DFT results

Q: What does HSE06 give for V_O with 2 added H near the a-Al2O3/a-InGa3Zn2O8 interface (at a depth of 0.7 Å in amorphous Al2O3 from interface 1) (remark: one site in one model; a lower structure may be missing; the passivant doesn't stay bonded at the defect; binding against interstitial H probably comes from the glass's unlike sites, not an attraction; includes a wider rearrangement of the stack; an unsure charge correction; not checked against measurements)?
A: The H binding energy, positive when bound, referenced to 2 separate H_i 4.1 Å into a-Al2O3, E_F at mid-gap of a-InGa3Zn2O8 is 0.67 eV.